Calculated properties

Compound  Symmetry  System  Method  Remark  Result
gallium nitride  -  Ti-on-Ga substitution, charge 0, spin 1/2, about Cs symmetry, nucleus: Ga with 4 N at 1.93 to 1.95 Å, 3.23 Å from the atom with the most spin, mean of 2 alike  HSE06 hybrid DFT  -  nuclear quadrupole coupling constant (NQCC) of gallium-69 3.08 MHz; EFG asymmetry parameter η 0.43; local spin population from Voronoi analysis 0.006 electrons; site-projected net spin of s character (PAW sphere) 0.003 electrons; local p-channel spin population (PAW-sphere projection) 0.003 electrons
amorphous GaZnO_x (Ga/Zn = 5/1)  -  O atom (bonded to 3 Ga and 1 Zn; 1.98 Å from the defect) at an O vacancy holding one H (charge +1; as H on metal; the missing O was bonded to 3 Ga; nearest metals Ga at 1.8 Å, Ga at 2.0 Å, Ga at 2.0 Å, Zn at 3.2 Å and Ga at 3.4 Å)  LAK on r²SCAN geometries  such values missed their lab check; a learned potential made the glass; includes a lasting rearrangement of the glass  ¹⁷O quadrupolar coupling constant C_Q 1.97 MHz
the gas-phase dissociative ionization e⁻ + Se(NCO)2 → Se(NCO) + NCO⁺ + 2 e⁻  -  -  PBE0-D3(BJ)//ωB97X-D3(BJ)  not checked against measurements  thermodynamic threshold (T = 0 K) 14.20 eV
one cesium atom on an unsupported 1H-phase WS₂ monolayer with one sulfur vacancy on the upper side  -  -  HSE06+rVV10 on r²SCAN+rVV10 geometries  the same calculation in r2SCAN+rVV10 missed its lab check  −ΔE_ads at the most stable site, relative to the free atom 2.95 eV; penetration transition-state energy vs. free atom 9.98 eV; ΔE_min (ref. adatom on pristine sheet) -1.31 eV; energy at the top of the pass-through path measured from the adatom state on the pristine monolayer 11.62 eV
proton bound to O at the 180° domain wall on (100) in tetragonal PbTiO3  -  coherently strained on SrTiO₃, defect in the +1 charge state at (0.5, 0, 0.5) of the non-polar reference cell, areal defect density on the wall 1/65 Å⁻², flat-wall migration  LDA on r²SCAN+rVV10 geometries  not checked against measurements; may not be converged with the cell's length  DW migration barrier, defect-free, same wall area 0.360 eV
bare TiN(100)  -  reaction [C5H9O2]* + Ru(EtCp)2 → EtCp* + [C5H9O2]Ru(EtCp)* (Ru(EtCp)2 = bis(ethylcyclopentadienyl)ruthenium) at a full inhibitor layer of pivalic acid (bound by tBuCOOH → C5H9O2* + ½ H2; 3.9 per nm²), 1.78 nm² cell  rev-vdW-DF2//r²SCAN+rVV10  not checked against measurements; from a constrained structure, not a true saddle; its electronic state is in doubt; the reference layer relaxed to a lower form  transition-state energy relative to the adsorbed state 10.50 eV
S substituting for Al at the IrAl(110)/Ta-terminated WC-type TaN(0001) coincidence interface  -  interfacial solute density of one atom per 1.14 nm², 9:16 surface cells in coincidence at 5.9°, TaN side strained by -0.4% and -4.2%  DFT (PBEsol)  not checked against measurements; an idealized interface, with no sites tried inside the TaN  min E_seg vs. substitutional solute in bulk IrAl (E_seg < 0: segregation favored) -1.99 eV
aqueous cleavage of the Sn-O bond of Sn(OH)3-OIn(OH)2(H2O) (a cluster model of an oxide of In, Ga, Zn or Sn, such as IGZO or ITO) by water  -  hydrolysis pathway, in pure water, 3 extra water molecules treated explicitly  PBE0-D3(BJ)/SMD//B3LYP-D4  this method missed its lab check; the change with temperature is unreliable; the metal has fewer neighbors than in many solids, so may react far more easily than its film; the metal may hold too few waters; ωB97M-V's barriers on metals are below measured ones; forms with a further bridge, which can be much lower, were left out  base-10 logarithm of the per-bond Eyring rate (s⁻¹) in neat water at 80 °C 6.0; base-10 logarithm of the per-bond Eyring rate (s⁻¹) in neat water at 160 °C 7.2
uncovered (0001) face of ruthenium  -  band of the torsion of CH3 bonded to N (the lower in wavenumber of 2 such; 4 modes per cell) at the reacting site after the step Hf(NMe2)4 → Hf(NMe2)3* + NMe2*, computational cell 1.0 nm² in area  r²SCAN+rVV10  not checked against measurements; the product may have lower forms  out-of-plane IR intensity per cell 0.7 km/mol
perovskite phase of CdSnO₃  -  stress-free Pnma structure, pseudocubic axes a ≤ b ≤ c, single domain, 0 K, constant strain  DFT-LDA  a very soft mode makes the permittivity uncertain along one axis  static relative permittivity along the a axis 15.6; static relative permittivity along the b axis 15.6; zero-frequency relative permittivity for E ∥ c 113
Co  P63/mmc  cleavage through a sheet of Ga on Co sites in the (0001) plane, 4.78 Ga per nm² or 1 per 4 primitive cells of the plane, neutral cell, cut between atomic planes 1.98 Å apart  r²SCAN on rescaled PBEsol geometries  not checked against measurements  relaxed work of separation W_sep (both surfaces combined) 3.65 J/m²
the gas-phase dissociative ionization e⁻ + BHFCl → BFCl + H⁺ + 2 e⁻  -  -  ωB97M-V//ωB97X-D3(BJ)  not checked against measurements  thermodynamic threshold (T = 0 K) 18.03 eV
gaseous SF3⁻  -  singlet, anion of: sulfur trifluoride  ωB97X-D3(BJ)  -  center-to-ligand d_min(S–F) 1.640 Å; longest center-to-ligand S–F distance 1.807 Å; smallest ∠(F–S–F) 87 deg; largest angle subtended at S by two F atoms 174 deg
interstitial hydrogen in amorphous indium gallium zinc oxide (In:Ga:Zn = 2:1:1)  -  N = 171 atoms, sample 6, EF − E_CBM = 0, with respect to ½H₂  r2SCAN meta-GGA  a learned potential made the glass; the activation energy is too high, to judge by measurements  E_f + Em (lowest formation energy, long-range migration barrier), q = +1 -0.03 eV
zinc-blende AlAs  F-43m  Ta on Al's site  r²SCAN with HSE06 band edges  -  q_max (stable charge states) 2 e; lower end of the stable charge-state range 0.00 e
the reaction BO* → B* + O* on Si-terminated NiSi2(111)  -  -  optB88-vdW//rev-vdW-DF2  not checked against measurements  surface reaction energy ΔE, each adsorbate in its own cell 1.69 eV